At the BEEF-vdW level, the SrZn₃ (1 0 0) surface (C2/m, #12) (15.2 Å thin film) shows a vacuum work function of 3.17 eV.
At the HSE06 level, the MoPt₂Si₂Ge (1 1 0) surface (Pmc2₁, #26) (9.8 Å thin film) shows a vacuum work function of 4.79 eV.
According to PBEsol, the La₂NiGaSi₂ (1 0 0) surface (Imm2, #44) (4.1 Å thin film) has a vacuum work function of 2.82 eV.
At the HSEsol level, the RuPdGa₂ (1 1 0) surface (Fm-3m, #225) (10.7 Å thin film) shows a vacuum work function of 4.91 eV.
At the v2-sregTM level, the HfCo₆Si₆ (10-11) surface (P6/mmm, #191) (11.0 Å thin film) shows a vacuum work function of 5.04 eV.
According to MS0, the IrRh (1 0 0) surface (Pmmn, #59) (12.1 Å thin film) has a vacuum work function of 4.69 eV.
At the r2SCAN level, a film, in (110) orientation, of YScIrZn (≈10 Å thick, Sc → Zr substitution at the outermost Sc sites) shows a vacuum work function of 3.44 eV.
At the vdW-DF2 level, the Ge₄C (11-20) surface (R-3m, #166) (3.7 Å thin film) shows a vacuum work function of 4.90 eV.
At the r2SCAN level, the Ti₂Co₃Al₂ (11-20) surface (R3m, #160) (6.9 Å thin film) (remark: doubtful: the cells may differ in a second way, such as a distortion that only some of them made, so their differences needn't come from the stated change) shows a vacuum work function of 3.68 eV.
According to PBEsol, the YPd₂Sn₂ (1 0 0) surface (P4/nmm, #129) (4.4 Å thin film) has a vacuum work function of 4.01 eV.
At the r2SCAN level, the K₂NaCdF₆ (1 0 0) surface (I4/m, #87) (12.0 Å thin film) shows a vacuum work function of 8.05 eV.
At the r2SCAN level, the (001) surface of NbCrTe5 (P21/m) (20.1 Å film) shows a vacuum work function of 4.62 eV.
According to vdW-DF3-opt1, the (101) surface of Ti3InAl2 (P4/mmm) (8.4 Å film) has a vacuum work function of 4.03 eV.
According to HISS, the HfTiNi₂ (0 1 0) surface (P2₁/m, #11) (5.9 Å thin film) has a vacuum work function of 3.97 eV.
At the PBEsol level, a neutral V_Y center in a sheet of YSiTe₃ (supercell size: 40 atoms) (remark: doubtful) shows a vacuum work function of 5.65 eV.
According to r2SCAN, the Fe₅Pt (11-20) surface (R-3m, #166) (3.9 Å thin film) (remark: not the ground state) has a vacuum work function of 4.32 eV.